{"compound": "crystalline AlSb (F-43m) containing 6.25 C_Sb impurities per hundred Sb sites (1.1×10²¹ cm⁻³)", "system": "periodic array of neutral dopants, at the undoped r2SCAN+rVV10 lattice, no spin-orbit coupling", "method": "TASK on r2SCAN geometries", "remark": "not checked against measurements", "Fermi level below the valence band edge (undoped host with as many holes in jellium) [eV]": 0.283}
{"compound": "crystalline InAs (F-43m) containing 6.25 Ca_In impurities per hundred In sites (1.1×10²¹ cm⁻³)", "system": "periodic array of neutral dopants, at the undoped r2SCAN+rVV10 lattice, no spin-orbit coupling", "method": "TASK on r2SCAN geometries", "remark": "not checked against measurements", "Fermi level below the valence band edge (undoped host with as many holes in jellium) [eV]": 0.290}
{"compound": "carbon-doped InSb (F-43m) with a dopant concentration of 2.3×10²⁰ atoms/cm³ (1.56% of the antimony replaced)", "system": "periodic array of neutral dopants, at the undoped r2SCAN+rVV10 lattice, no spin-orbit coupling", "method": "LAK on r2SCAN geometries", "remark": "not checked against measurements", "Fermi level below the valence band edge (undoped host with as many holes in jellium) [eV]": 0.126}
{"compound": "germanium-doped AlAs (F-43m) with a dopant concentration of 6.8×10²⁰ atoms/cm³ (3.12% of the arsenic replaced)", "system": "periodic array of neutral dopants, at the undoped r2SCAN lattice, no spin-orbit coupling", "method": "HSE06 on r2SCAN geometries", "remark": "not checked against measurements", "Fermi level below the valence band edge [eV]": 0.102, "Fermi level below the conduction band edge [eV]": 2.024}